First-principles data

compound, space group, case, functional, remark, result
Ga1 In1 O4 Zn1, "P2/m, #10", "complex formed by the F interstitial and the F interstitial, ordered cation arrangement, most stable geometry at each charge q", DFT (r2SCAN), not checked against measurements, "relaxation volume (charge state -2, electron reservoir at the VBM) 12.6 Å^3; trace of the relaxation volume tensor for q = -2, E_F at the CBM 6.3 Å^3; rate of change of the formation energy with equibiaxial tensile strain in (001), charge -2, Fermi level at the top of the valence band -433 meV/%; slope of defect formation energy vs. tensile strain, uniaxial stress along [100], charge -2, Fermi level at the valence band edge -87 meV/%"
monoclinic HfO2, "P21/c, #14", "Cr interstitial, minimum-energy geometry along the jump path", DFT (r2SCAN), a rival form or path lies close; not checked against measurements, "relaxation volume (charge state +3, electron reservoir at the VBM) 6.5 Å^3; trace of the relaxation volume tensor for q = +3, E_F at the CBM 9.1 Å^3"
4H-SiC, -, "Si antisite on the C site, ground-state configuration in each charge state", hybrid DFT (HSE06), not checked against measurements, "relaxation volume (charge state +1, electron reservoir at the VBM) 14.5 Å^3; trace of the relaxation volume tensor for q = +1, E_F at the CBM 14.9 Å^3; rate of change of the formation energy with equibiaxial tensile strain in (001), charge +1, Fermi level at the top of the valence band -371 meV/%; dE_f/dε for uniaxial stress ∥ [100] (ε > 0 in tension, q = +1, E_F = E_VBM, min. over orientations) -196 meV/%; strain coefficient of the formation energy (tension positive) for uniaxial loading along [100] with free lateral relaxation, most positive over orientations, charge +1, Fermi level at E_V -122 meV/%"
corundum (Al2O3), -, "Co interstitial, ground-state configuration in each charge state", hybrid DFT (HSE06), not checked against measurements, "relaxation volume (charge state +2, electron reservoir at the VBM) 12.3 Å^3; trace of the relaxation volume tensor for q = +2, E_F at the CBM 28.7 Å^3"
CaF2-type NiSi2, -, Ni antisite on the Si site, RPBE, not checked against measurements, "Ω_rel -7.1 Å^3; slope of the defect formation energy versus biaxial strain in the (001) plane (tensile positive) 36 meV/%; ∂E_form/∂ε for [100] uniaxial loading with free lateral relaxation, tensile strain positive 10 meV/%"
cubic Sc2O3, -, "complex formed by the H interstitial and the H interstitial, ground-state configuration in each charge state", DD-r²SCAN, the pair may not be bound; not checked against measurements, "relaxation volume (charge state +2, electron reservoir at the VBM) 5.5 Å^3; trace of the relaxation volume tensor for q = +2, E_F at the CBM 8.1 Å^3; lower bound over defect orientations of the formation energy change per unit tensile biaxial strain in the (001) plane, charge +2, Fermi level at VBM -110 meV/%; (dE_f/dε_∥)_max over orientations, (001) biaxial strain, tension positive, q = +2, E_F = E_VBM -52 meV/%; dE_f/dε for uniaxial stress ∥ [110] (ε > 0 in tension, q = +2, E_F = E_VBM, min. over orientations) -61 meV/%; strain coefficient of the formation energy (tension positive) for uniaxial loading along [110] with free lateral relaxation, most positive over orientations, charge +2, Fermi level at E_V -18 meV/%"
diamond cubic Si, "Fd-3m, #227", "complex formed by a single vacancy and the F interstitial, ground-state configuration in each charge state", DFT (r2SCAN), -, "relaxation volume (charge state +1, electron reservoir at the VBM) 2.0 Å^3; trace of the relaxation volume tensor for q = +1, E_F at the CBM -0.8 Å^3; lower bound over defect orientations of the formation energy change per unit tensile biaxial strain in the (001) plane, charge +1, Fermi level at VBM -15 meV/%; (dE_f/dε_∥)_max over orientations, (001) biaxial strain, tension positive, q = +1, E_F = E_VBM -15 meV/%; dE_f/dε for uniaxial stress ∥ [110] (ε > 0 in tension, q = +1, E_F = E_VBM, min. over orientations) -44 meV/%; strain coefficient of the formation energy (tension positive) for uniaxial loading along [110] with free lateral relaxation, most positive over orientations, charge +1, Fermi level at E_V 30 meV/%"
bixbyite In2O3, Ia-3, "interstitial Mg, in the lowest form on its migration path", DFT (PBEsol), not checked against measurements, "relaxation volume (charge state +2, electron reservoir at the VBM) 8.0 Å^3; trace of the relaxation volume tensor for q = +2, E_F at the CBM 18.6 Å^3"